First-principles data

With r2SCAN+U, we obtain for calcium vanadium oxide (Ca4VO5) (I4/m) a calculated bandgap of 2.5 eV.